r2SCAN+rVV10 gives a surface Hf atom (bonded to 7 O and H; 2.0 Å below the adsorbate-free surface's top heavy atom) beside intact adsorbed SiH3(NEt2) on hydroxylated monoclinic HfO2(-111), with 2.3 terminal OH and 2.3 bridging OH per nm² (coverage 0.76 per nm²) a shortest bond length Hf-O of 2.05 Å, a longest bond length Hf-O of 2.25 Å and a bond length Hf-H of 2.13 Å.